According to PBE+U, Ba4AuVO6 in Cmcm has a lattice constant a of 12.86 Å, a lattice constant b of 6.065 Å and a lattice constant c of 12.12 Å.
At the PBE+D3(BJ) level, TeSe₅ in C2 ((001) biaxial strain, ε = -2.4%) shows a lattice constant a of 13.80 Å, a lattice constant b of 7.983 Å, a lattice constant c of 5.360 Å, a density of 5.875 g/cm³, a mean distance to the nearest neighbour of 2.503 Å and a shortest distance from Te to its first shell of neighbours of 2.630 Å.
According to DFT-PBEsol, α-titanium has a lattice constant a of 2.901 Å, a lattice constant c of 4.589 Å, a density of 4.755 g/cm³, a mean distance to the nearest neighbour of 2.841 Å, a shortest distance from Ti to its first shell of neighbours of 2.841 Å and a longest distance from Ti to its first shell of neighbours of 2.901 Å. As measured, it has a = 2.951, c = 4.685 Å (hexagonal) and a density of 4.54 g/cm³ (hexagonal).
At the DFT-PBEsol level, Li2HfMoO6 in R3 (-0.5% uniaxial strain along [0001]) shows a lattice constant a of 5.155 Å, a lattice constant c of 13.70 Å, a density of 6.074 g/cm³, a mean distance to the nearest neighbour of 1.941 Å, a shortest distance from O to its first shell of neighbours of 1.843 Å and a longest distance from O to its first shell of neighbours of 2.173 Å.
According to DFT-r2SCAN, IrPtGe2 in Pmn21 (at 12 GPa) has a lattice constant a of 3.601 Å, a lattice constant b of 5.482 Å, a lattice constant c of 6.099 Å, a density of 14.69 g/cm³, a mean distance to the nearest neighbour of 2.443 Å and a shortest distance from Ir to its first shell of neighbours of 2.452 Å.
According to DFT-PBE, CdSn₃S₄ in R3̄m (+1.5% strain applied along the [0001] axis) has a lattice constant a of 4.068 Å, a lattice constant c of 40.36 Å, a density of 5.139 g/cm³, a mean distance to the nearest neighbour of 2.873 Å, a shortest distance from Cd to its first shell of neighbours of 2.799 Å and a longest distance from Cd to its first shell of neighbours of 2.799 Å.
At the DFT-PBEsol level, FeCoNi₂ in Pmma shows a lattice constant a of 4.920 Å, a lattice constant b of 3.475 Å, a lattice constant c of 4.937 Å, a density of 9.136 g/cm³, a mean distance to the nearest neighbour of 2.450 Å and a shortest distance from Co to its first shell of neighbours of 2.447 Å.
According to DFT-r2SCAN, Th₃Ge₂ in P4/mbm has a lattice constant a of 7.997 Å, a lattice constant c of 4.165 Å, a density of 10.49 g/cm³, a mean distance to the nearest neighbour of 2.969 Å, a shortest distance from Th to its first shell of neighbours of 3.091 Å and a longest distance from Th to its first shell of neighbours of 3.608 Å. When it is measured, a = 7.951, c = 4.194 Å (Th3Si2 type) and the density is 10.54 g/cm³ (Th3Si2 type, X-ray).